Computed values

With rev-vdW-DF2, we obtain for the splitting of surface-bound CH3C(O)2CHC(CH3)O into surface-bound acac and one O adatom on the (0001) face of cobalt (acac: acetylacetonate) a C–O distance in the transition state, breaking bond of 1.76 Å, a magnitude of the TS imaginary frequency with the slab atoms held fixed of 318 cm⁻¹, a total net Bader charge of the adsorbed species in the TS geometry of -1.80 e and a ZPE difference between transition state and initial state of -0.02 eV.
Calculations on borosilicate glass with 4 B per 15 Si and one extra Mo atom (charge +1, mean over cells' lowest sites) with r2SCAN (remark: the glass is a bond-switching model) yield a QTAIM charge of Mo of 0.88 e and a N↑ − N↓ of 5 Bohr magnetons.
With HSE06-D3(BJ)//r2SCAN+rVV10, we obtain for the reaction [C4H9O3P]H* + HfCp(NMe2)3 → [C4H9O3P]Hf(C5H5)(NMe2)2* + HNMe2 (HfCp(NMe2)3 = (cyclopentadienyl)tris(dimethylamido)hafnium) at a full inhibitor layer of butylphosphonic acid (bound by BuPO3H2 + OH* → PC4H10O3* + H2O; 3.4 per nm²) on a-SiO2 with an OH site density of 4.1 sites/nm² (1.45 nm² cell) (remark: not checked against measurements; one patch of a glass that a learned potential made; the slab has a lower form) a reaction energy before product desorption, relative to the separated reactants of -1.91 eV and a reaction energy including product desorption, relative to the separated reactants of -1.54 eV.
Calculations on the elementary step SiH3* + * → SiH2* + H* on Mo(321) with rev-vdW-DF2 (remark: not checked against measurements) yield a reaction energy with each species adsorbed separately of -0.46 eV.
Calculations on the aqueous conversion of [SiO2F(OH)]²⁻ (tetrahedral, singlet) to [SiF(OH)5]²⁻ (octahedral, singlet) (balanced by liquid water) with r2SCAN-D4/SMD//B3LYP-D4 with no outer waters (remark: not checked against measurements) yield a ΔG⦵ at 25 °C of 24.3 kJ mol⁻¹.
With r2SCAN, we obtain for a Ga atom (bonded to 5 O; to 4 O without the defect; 3.86 Å from the defect) at interstitial H (charge +1; as a hydroxyl; nearest metals Ga at 2.3 Å, Zn at 2.5 Å, Ga at 2.5 Å, Ga at 2.5 Å and Zn at 2.8 Å) in amorphous mixed oxide of indium, gallium and zinc in the atomic proportions 1:4:1 (remark: such values missed their lab check; a learned potential made the glass) a nuclear quadrupole coupling constant C_Q of ⁷¹Ga of 10.5 MHz and a η_Q of 0.63.
Calculations on fluorinated monoclinic ZrO2(001), with 7.5 bridging F per nm², after adsorbing 3.7 HF per nm² (1.07 nm² cell) with r2SCAN+rVV10 yield an E_VBM − E_vac for the upper half of the slab of -8.44 eV and a local LUMO energy in the slab's upper half (vacuum level as zero) of -3.82 eV.
Calculations on Nb (single atom) / free-standing pristine 1L 1H-MoSe2 (at the transition state for passing through) with r2SCAN+rVV10 yield a distance from the sheet's mid-plane of 2.43 Å, a QTAIM charge of Nb of 1.08 e, a Hirshfeld magnetic moment of Nb of 0.42 Bohr magnetons, a N↑ − N↓ of 1 Bohr magnetons, a nearest-neighbor Nb–Se distance of 2.38 Å and a nearest-neighbor Nb–Mo distance of 2.56 Å.